A sheet of GeSSe [Pmm2] (2 layers) was studied in LDA (remark: doubtful: the smearing may have much effect on the result), where its ionization potential (IP) equals 4.46 eV.